crystal & space group & theory & result & lab value \\
\hline
Zr$_3$NiN (zirconium nickel nitride) & #63 & DFT (r2SCAN) & ΔE$_f$ -1.05 eV atom⁻¹ & - \\
Ca-In-Ga compound Ca$_3$InGa$_3$ & #12 & DFT (r2SCAN) & principal EFG component V$_{zz}$ at the In site 5.62 ×10²¹ V/m²; asymmetry parameter η of the In EFG tensor 0.81; size of the In NMR quadrupolar coupling C$_Q$ 105 MHz; highest In NQR frequency 16.5 MHz & - \\
Pd-Ag-Au compound Pd$_3$AgAu$_4$ & #139 & DFT (r2SCAN) & stiffness coefficient c$_{11}$ 190 GPa; stiffness coefficient c$_{12}$ 129 GPa; stiffness coefficient c$_{13}$ 150 GPa; stiffness coefficient c$_{33}$ 187 GPa; stiffness coefficient c$_{44}$ 66.7 GPa; stiffness coefficient c$_{66}$ 37.9 GPa & - \\
Rb$_4$LiCu$_3$F$_{12}$ (rubidium lithium copper fluoride) & #139 & DFT (r2SCAN) & energy separation to the next valence band of the same spin 0.00 eV & - \\
SrZnSb$_2$ (strontium zinc antimonide) & #62 & r2SCAN+rVV10 & ρλ figure of merit along the worst transport axis 383 ×10⁻¹⁶ Ω m² & - \\
WMo$_2$Se$_4$S$_2$ & #156 & r2SCAN+rVV10 & 5d-projected electron count per W site in the occupied bands 4.9; centre of gravity of the occupied W 5d states with respect to the top of the valence band -3.93 eV; 4d-projected electron count per Mo site in the occupied bands 5.2; centre of gravity of the occupied Mo 4d states with respect to the top of the valence band -2.89 eV; 4p-projected electron count per Se site in the occupied bands 4.2; centre of gravity of the occupied Se 4p states with respect to the top of the valence band -3.41 eV & - \\
Ca-Ni-Ga compound CaNiGa & #62 & DFT (r2SCAN) & density of states at the Fermi energy 0.52 per eV per atom & - \\
Fe & #194 & DFT (r2SCAN) & J$_s$ 2.70 T; electron spin polarisation at ε$_F$ -64 % & Fe (Im-3m): saturation magnetisation 2.15 T (purified) \\